DFT (PBE) run on vanadium hemicarbide(10-10) in No. 164, 12.4 Å film (remark: doubtful: it includes the strain energy of another functional's geometry) finished: surface energy = 3.42 J/m2